Calculated properties

Task: estimate the r²SCAN+rVV10 result for Al_2 cluster on monolayer MoS2 (lowest total energy among the structures sampled, no cluster-surface reaction) (remark: this method missed its lab check).
Answer: binding energy per atom against isolated adatoms (positive if bound) 0.18 eV, energy to detach one atom as an isolated adatom 0.35 eV, energy per atom relative to the bulk metal 2.03 eV and binding energy per atom against free atoms (positive if bound) 1.71 eV

Task: estimate the rev-vdW-DF2 result for solid-state Mo(C5H5)(CO)3H (molecular crystal, SG P21/c, 4 f.u./primitive cell) (remark: this method missed its lab check on differences between like compounds).
Answer: change in zero-point energy on sublimation -2.9 kJ/mol

Q: What does RPA@PBEsol//r²SCAN+rVV10 give for AcOH/W(110) (clean surface) (intact molecule, surface coverage 0.88 nm^-2) (remark: not checked against measurements; the RPA's k-mesh may be too coarse; at best metastable, as a reacted form is lower in r2SCAN+rVV10)?
A: The adsorption energy (negative if bound) is -1.64 eV.

Q: What does r²SCAN+rVV10//rev-vdW-DF2 give for CH2CHC/C54-TiSi2(131) (Si/Ti-terminated, axis convention a < b < c) (remark: the same calculation in rev-vdW-DF2 missed its lab check)?
A: The formation energy (against CH4(g) and H2(g)) is 2.92 eV.

Task: estimate the ωB97M-V/C-PCM//B3LYP-D4 result for the aqueous cleavage of the Sn-O bond of Sn(OH)3-OIn(OH)2(H2O) (a cluster model of an oxide of In, Ga, Zn or Sn, such as IGZO or ITO) by OH⁻ (3 further explicit waters, etchant at 1 mol/L, hydrolysis) (remark: this method missed its lab check; the metal has fewer neighbors than in many solids, so may react far more easily than its film; the metal may hold too few waters; ωB97M-V's barriers on metals are below measured ones; forms with a further bridge, which can be much lower, were left out).
Answer: Gibbs energy barrier at 25 °C (largest rise from the reactants or any minimum reached first) 48.3 kJ/mol and log10 of the Eyring rate per bond in s⁻¹ (25 °C, 1 mol/L of etchant) 4.3

Q: What does r²SCAN give for a Zn atom (bonded to 4 O; to 5 O without the defect; 2.23 Å from the defect) at an O vacancy (charge 0; the missing O was bonded to 1 Ga and 2 Zn; nearest metals Zn at 1.4 Å, Ga at 1.5 Å, Zn at 2.2 Å, Ga at 3.2 Å and Ga at 3.5 Å) in a-Ga-Zn-O (cation ratio Ga:Zn = 1:2) (remark: not checked against measurements; a learned potential made the glass; with the core hole its sign may differ)?
A: The initial-state Zn 1s binding-energy shift (relative to its element's mean in the defect-free film) is 0.61 eV and the initial-state Zn 1s binding-energy shift (relative to the same atom without the defect) is 0.82 eV.

Q: What does PBEsol on rescaled r²SCAN geometries give for an unsupported Ø 0.56 nm nanowire with [100] axial orientation, made of tetragonal moly disilicide (I4/mmm) (wire stoichiometry Mo2Si4, 6 atoms in the 1D unit cell, temperature 300 K, axial current flow) (remark: not checked against measurements; partly reconstructed from the ideal cut; very sensitive to the Fermi level)?
A: The ballistic conductance (Fermi level shifted by -0.2 eV) is 3.37 G₀, the ballistic conductance (Fermi level shifted by -0.1 eV) is 2.06 G₀, the ballistic conductance (Fermi level shifted by +0.1 eV) is 1.99 G₀ and the ballistic conductance (Fermi level shifted by +0.2 eV) is 3.97 G₀.

Task: estimate the r²SCAN result for defect complex of W_Ga and H near the interface of amorphous HfO2 on amorphous InGa3Zn2O8 (in the amorphous InGa3Zn2O8, 1.5 Å away from interface 1) (remark: one site in one model; one charge is only metastable; the glass itself may hold the carrier; includes a wider rearrangement of the stack; the same calculation in HSE06 missed its lab check).
Answer: transition level above valence band of amorphous InGa3Zn2O8 (+3/+1) 2.14 eV and transition level above valence band of amorphous InGa3Zn2O8 (+2/+1) 2.63 eV

Task: estimate the RPA result for Ir(111) under a methylated silica monolayer that faces it with 4 metal-bound oxygens per Si8O12 cell (low-k dielectric model) (remark: not checked against measurements; an idealized interface; sensitive to the k-points).
Answer: energy gained as the hydroxylated monolayer bonds to the metal and releases H2 (positive if favorable) -0.346 J/m²

Task: estimate the r²SCAN on HSE06 geometries result for the point defect N_O in zinc monoxide (charge +2, spin 1/2, about Cs symmetry, nucleus: O with 1 N at 1.36 Å and 1 Zn at 2.00 Å, 1.36 Å from the atom with the most spin) (remark: this charge is never the stable one; in a test radical the isotropic part was over 25% off the all-electron value).
Answer: isotropic ¹⁷O hyperfine coupling a -50.3 MHz and axial ¹⁷O hyperfine coupling b (A∥ = a + 2b) -57.2 MHz

Q: What does scalar-relativistic r²SCAN give for a single gas-phase pair of neutral Mg and Cd atoms (sign convention: + for a positive Cd end, state: lowest found)?
A: The dipole moment (1.8 Å apart) is 0.29 D, the dipole moment (2 Å apart) is 0.24 D, the dipole moment (2.2 Å apart) is 0.17 D, the dipole moment (2.4 Å apart) is 0.09 D, the dipole moment (2.6 Å apart) is 0.02 D and the dipole moment (2.8 Å apart) is -0.05 D.

Q: What does HSE06 on r²SCAN+rVV10 geometries give for a parallel bilayer of PtSe2 on ZrS2 in AbC BcA stacking (sites lettered from the bottom, anions in capitals, strained to a common lattice) (remark: not checked against measurements)?
A: The calculated band gap is 1.0 eV.

Task: estimate the r²SCAN result for an O atom (bonded to 4 In; 3.79 Å from the defect) at interstitial H (charge +1; as a hydroxyl; nearest metals Ga at 2.5 Å, Ga at 2.7 Å, In at 2.7 Å, In at 2.7 Å and Ga at 2.8 Å) in a-In-Ga-O (cation ratio In:Ga = 1:1) (remark: not checked against measurements; a learned potential made the glass; without the cell's charged background, about 0.2 eV higher per unit of positive charge; with the core hole its sign may differ).
Answer: initial-state O 1s binding-energy shift (relative to its element's mean in the defect-free film) 0.09 eV and initial-state O 1s binding-energy shift (relative to the same atom without the defect) -0.06 eV

Q: What does ωB97X-D3(BJ) give for the gas-phase reaction HF + Si(OCH3)(OSiH3)3 → CH3OH + SiF(OSiH3)3 (second reactant: a molecular model of a methoxy group; surface modeled: silica)?
A: The activation entropy at 298 K and 1 bar (from separated reactants, singlet path) is -184.0 J/(mol K) and the zero-point contribution to the activation enthalpy (from separated reactants, singlet path) is 9.9 kJ/mol.

Task: estimate the optB88-vdW//r²SCAN+rVV10 result for tetrakis(dimethylamido)titanium adsorbed on a full inhibitor layer of (dimethylamino)trimethylsilane (bound by SiMe3(NMe2) → SiC5H14N* + ½ H2; 1.9 per nm²), less one molecule per cell, on pristine Ru(0001) (simulation cell cross-section 1.57 nm²) (remark: not checked against measurements).
Answer: molecular adsorption energy (negative if bound) -1.60 eV

Q: What does r²SCAN+rVV10 with HSE06 band edges give for the point defect Ta_Cd in hexagonal cadmium(II) selenide (remark: an unsure finite-size correction; such peaks were too low in GaN)?
A: The emission peak if radiative (electron capture at charge +3) is 0.67 eV.

Task: estimate the r²SCAN with spin–orbit coupling result for hexagonal rhenium diboride (relaxed using the r2SCAN functional).
Answer: product ρλ of resistivity and mean free path (constant mean free path, along a) 17.8 ×10⁻¹⁶ Ω m², product ρλ of resistivity and mean free path (constant mean free path, along c) 6.33 ×10⁻¹⁶ Ω m² and product ρλ of resistivity and mean free path (constant mean free path, from the conductivity's mean over directions) 11.1 ×10⁻¹⁶ Ω m²

Task: estimate the PBEsol result for the C49 ZrSi2(001) / 7 atomic planes of N-terminated rock-salt TiN(111) / C49 ZrSi2(001) junction (layers given from bottom to top, coincidence supercell of 4:15:4 surface cells, strain ≤ 3.8%, close-packed directions rotated by 5° then 5° from one crystal to the next) (remark: the same calculation in r2SCAN missed its lab check; an idealized interface; a lower structure may exist).
Answer: work of adhesion (between the TiN and the upper ZrSi2) 3.46 J/m²

Q: What does HSE06 on r²SCAN geometries give for an O atom (bonded to 2 In, 1 Ga and 1 Zn; 2.52 Å from the defect) at an O vacancy holding one H (charge +1; as H on metal; the missing O was bonded to 2 In, 1 Ga and 1 Zn; nearest metals Ga at 2.0 Å, In at 2.3 Å, Zn at 2.3 Å, In at 2.4 Å and Zn at 3.3 Å) in amorphous InGaZnO4 (remark: such values missed their lab check; a learned potential made the glass)?
A: The quadrupole coupling C_Q of ¹⁷O is 1.96 MHz.

Q: What does transition-state theory on r²SCAN+rVV10 give for bis(ethylbenzene)molybdenum adsorbed on a full inhibitor layer of bis(dimethylamino)dimethylsilane (bound by SiMe2(NMe2)2 + H* → SiC4H12N* + C2H7N; 1.8 per nm²) on amorphous Al2O3 with 7.2 OH per nm² (1.11 nm² cell, gas at 10 Pa) (remark: not checked against measurements; crowded by its periodic images; one patch of a glass that a learned potential made; the slab has a lower form; with estimated vibrations)?
A: The log10 of the equilibrium fractional coverage by the intact molecule, ignoring reactions (250 °C) is -7.4.

Q: What does r²SCAN give for an O atom (bonded to 2 In and 1 Ga; 3.28 Å from the defect) at interstitial H (charge -1; as a hydroxyl; nearest metals In at 2.6 Å, Ga at 2.6 Å, In at 2.8 Å, In at 2.8 Å and In at 3.1 Å) in a-In-Ga-O (cation ratio In:Ga = 3:1) (remark: such values missed their lab check; a learned potential made the glass; it may ionize in a larger cell; metals trap two of the electrons, and in HSE06 such forms are almost never as stable as charge +1; includes a lasting rearrangement of the glass)?
A: The quadrupole coupling C_Q of ¹⁷O is 4.01 MHz and the field-gradient asymmetry η is 0.60.

Q: What does rev-vdW-DF2 give for F in-diffusion at Mo(321) (stepped surface) (F areal density 1.8 nm⁻², from the energetically preferred site in the top 2.15 Å to that 2.15–4.3 Å below the surface) (remark: not checked against measurements; a host atom moved far off its site)?
A: The overall barrier (without zero-point energy) is 0.84 eV, the zero-point correction to the barrier is 0.01 eV and the rate prefactor (300 °C) is 2.8e+12 s⁻¹.

Task: estimate the transition-state theory on ωB97M-V//PBE0-D3(BJ) result for the gas-phase reaction Ga(NiPr2)3 → Ga(NHiPr)(NiPr2)2 + propene (remark: not checked against measurements).
Answer: log10 of the high-pressure rate constant in s⁻¹ (200 °C) -16.6, log10 of the high-pressure rate constant in s⁻¹ (300 °C) -11.4 and log10 of the high-pressure rate constant in s⁻¹ (400 °C) -7.7

Task: estimate the B2GP-PLYP-D3(BJ)//ωB97X-D3(BJ) result for the gas-phase dissociative electron attachment e⁻ + HfH(iPr)3 → Hf(iPr)3⁻ + H (remark: not checked against measurements).
Answer: thermochemical threshold energy at 0 K 3.03 eV

Q: What does r²SCAN+rVV10 give for the ligand transfer F* + Ga(CH3)3 → CH3* + GaF(CH3)2, which hands CH3 to a top Ga atom (originally bonded to 3 F and 2 O) on β-Ga2O3(010) slab with a fluorinated surface holding 11.6 F per nm² (1.37 nm^2 surface supercell) (remark: not checked against measurements; the surface is metastable, as it has a lower form)?
A: The reaction energy (from the separated reactants to the adsorbed products, before desorption) is -2.60 eV and the reaction energy (from the separated reactants to the separated products, in the surface's lowest form found) is -0.35 eV.

Task: estimate the r²SCAN result for tetragonal BaZn2Si2 (I4/mmm) (relaxed using the r2SCAN functional).
Answer: ballistic conductance per area (across the (001) plane) 0.211 ×10¹⁵ S/m², ballistic conductance per area (across the (100) plane) 0.289 ×10¹⁵ S/m², ballistic conductance per area (across the (110) plane) 0.270 ×10¹⁵ S/m², ballistic conductance per area (across the (101) plane) 0.280 ×10¹⁵ S/m² and ballistic conductance per area (across the (111) plane) 0.269 ×10¹⁵ S/m²

Q: What does HSE06 give for BaPb3-type yttrium trialuminide (relaxed using the r2SCAN functional)?
A: The mean Fermi velocity is 7.28 ×10⁵ m/s.

Q: What does PBE0-D3(BJ)//ωB97X-D3(BJ) give for the gas-phase ion-pair formation e⁻ + RuO2F → RuO2⁺ + F⁻ + e⁻ (remark: not checked against measurements)?
A: The thermochemical threshold energy at 0 K is 10.73 eV.

Task: estimate the r²SCAN+rVV10 result for an anti-aligned ZrSe2 bilayer with a lateral offset midway between those of AbC AcB and AbC BaC stacking (site letters run upward, cations lowercase and anions uppercase, external field D/ε0 measured along the upward surface normal, nuclei fixed) (remark: not checked against measurements).
Answer: energy relative to AbC AcB stacking at 2 V/nm 13.87 meV per unit cell

Q: What does r²SCAN ΔSCF on r²SCAN+rVV10 geometries give for a C atom (in C5H5Hf; bonded to H, 2 C and Hf; one of 5 alike) of the adsorbed product of the step O-H* + (O)2Hf(C5H5)(NMe2)* → (O)3Hf(C5H5)* + HNMe2 (earlier: HfCp(NMe2)3 binds at O-H and loses NMe2 as HNMe2, then the grafted group loses NMe2 as HNMe2 to another O-H) on amorphous SiO2 with 4.1 OH per nm² (coverage 0.69 per nm²) (remark: its lab check passed, but had no case like this; one small patch, and a learned potential made the glass; the surface is metastable, as it has a lower form; the product may have lower forms)?
A: The core-level C 1s binding energy (from the vacuum level of the adsorbate-free surface, calibrated to one measured line) is 290.60 eV.

Q: What does LAK ΔSCF on r²SCAN geometries give for a Ti atom (bonded to 1 O at 2.32 Å, 3 Al at 2.73 to 3.07 Å and 4 Ti at 2.89 to 3.00 Å; 2.3 Å from the defect's centre; 0.3 Å outside the electrode's outer plane) at a C vacancy (2.0 Å into the electrode from the electrode's outer plane) in a stack of Ti3AlC(001)/m-HfO2(001)/Ti3AlC(001) stack (remark: atoms' shifts narrowly missed their lab check; one small model of the interface; the stack's own moments are left out)?
A: The core-level Ti 2p binding-energy shift (relative to the same atom without the defect) is -0.10 eV.

Task: estimate the r²SCAN result for an O atom (bonded to 2 In and 2 Zn; 1.91 Å from the defect) at an O vacancy (charge +2; the missing O was bonded to 3 In and 1 Zn; nearest metals Zn at 1.7 Å, In at 2.6 Å, In at 2.7 Å, In at 2.8 Å and Zn at 3.2 Å) in a-In-Zn-O (cation ratio In:Zn = 1:3) (remark: not checked against measurements; a learned potential made the glass; includes a lasting rearrangement of the glass; without the cell's charged background, about 0.2 eV higher per unit of positive charge; with the core hole its sign may differ).
Answer: initial-state O 1s binding-energy shift (relative to its element's mean in the defect-free film) 0.44 eV and initial-state O 1s binding-energy shift (relative to the same atom without the defect) 0.41 eV